Crystal	Symmetry	System	Functional	Remark	Result	lab value
LaPdSi₂Zn	I4̄m2, #119	-	optB88-vdW	-	volume per atom 19 Å³ per atom	-
AgCaGa₂Si	Imm2, #44	-	PET-OMat-S (machine-learned potential)	-	G_VRH 23.66 GPa; Young's modulus (Voigt–Reuss–Hill average) 62.70 GPa; ν_VRH 0.325; polycrystalline longitudinal sound velocity 4.163 km s⁻¹; transverse elastic wave velocity in the polycrystal 2.120 km s⁻¹; Debye temperature derived from elastic moduli 261.0 K	-
Ba₂O₆PbSn	C2/m, #12	-	DFT-HSE06	-	wavenumber of the lowest-lying optical phonon at the Brillouin zone centre (negative if imaginary) 36.77 cm⁻¹	-
wurtzite MgSe	P6₃mc, #186	biaxial ε_∥ = -1%, (0001) plane	RS-DDH	-	theoretical E_g^dir 4.304 eV	unstrained MgSe (zinc blende, F-43m): band gap 4.05 eV (300 K)
AgAsSr₂	Fm3̄m, #225	-	DFT-HSE06	-	theoretical band gap 0.3 eV	-
wurtzite MgTe	-	uniaxial [112̄0] strain of -1%	DD-PBE0	-	theoretical band gap 3.7 eV	unstrained MgTe (β, wurtzite, P63mc): band gap 3.49 eV (direct)
CuO₆Sr₄Zn	C2/m, #12	-	SevenNet-l3i5 (machine-learned potential)	-	K_0 89 GPa	-
hexagonal Ga₂S₃	P6₁, #169	biaxial ε_∥ = -2%, (0001) plane	DFT-HSE06	-	theoretical E_g^dir 2.959 eV	unstrained Ga2S3 (Cc): band gap 2.8 eV
MoWSi2C4	P3m1	-	r2SCAN+SOC	-	E_f 0.1 eV atom⁻¹	-
SiS	Cmc21	-	r2SCAN+D3(BJ)	-	theoretical band gap 0.3 eV	-
AgCaF₆Y	P3, #143	-	WC	-	volume per atom 12 Å³ per atom	-
CrMoPt₈V₂	Fmmm, #69	-	r2SCAN+rVV10	not the ground state; doubtful	electronic density of states near the Fermi level (within about 0.4 eV) 0.689 states/eV per atom; near-E_F spin polarization 10.69 %; maximum site-projected spin moment 2.768 μB	-
Cs₂I₂KNaO	Immm, #71	biaxial ε_∥ = -1.2%, (001) plane	PET-OMat-S (machine-learned potential)	-	volume per atom 39 Å³ per atom	-
O₆SSrW	P3, #143	-	DFT-PBEsol	-	low-frequency dielectric constant 15	-
chalcopyrite As₂SiZn	-	external pressure of 0.5 GPa	SevenNet-0 (machine-learned potential)	-	volume per atom 22 Å³ per atom	-
Ag2SiS3	Cmc21	-	DFT-r2SCAN	-	volume per atom 21 Å³ per atom	-
O₈SiSn₆	F4̄3m, #216	-	MACE-MPA-0 (machine-learned potential)	-	G_VRH 11.03 GPa; Young's modulus (Voigt–Reuss–Hill average) 28.86 GPa; C11 32.33 GPa; C12 21.58 GPa; C44 17.76 GPa; ν_VRH 0.309	-
half-Heusler CoSbTi	F4̄3m, #216	uniaxial [110] strain of -1%	r2SCAN-L	-	strain energy 1.212 meV per atom; uniaxial stress (tension positive) -1.961 GPa	-
F₆MoV	R3̄, #148	uniaxial [112̄0] strain of +0.75%	DFT-r2SCAN	without LO-TO splitting	highest Γ-point phonon frequency 528 cm⁻¹	-
BRh₆Zr₂	Fm3̄m, #225	-	DFT-HSE06	-	K_0 245 GPa	-
PtS	P4₂/m, #84	uniaxial [110] strain of -3%	DFT-r2SCAN	-	wavenumber of the lowest-lying optical phonon at the Brillouin zone centre (negative if imaginary) 79.91 cm⁻¹	-
N₆TiW₅	P6̄m2, #187	-	DFT-PBEsol	-	theoretical band gap 0.0 eV	-
Co₂In₃Zr₃	P6̄2m, #189	-	DFT-HSE06	-	electronic density of states near the Fermi level (within about 0.2 eV) 0.307 states/eV per atom	-
AlHPRb	P6₃mc, #186	-	rev-vdW-DF2	-	wavenumber of the lowest-lying optical phonon at the Brillouin zone centre (negative if imaginary) 61.75 cm⁻¹	-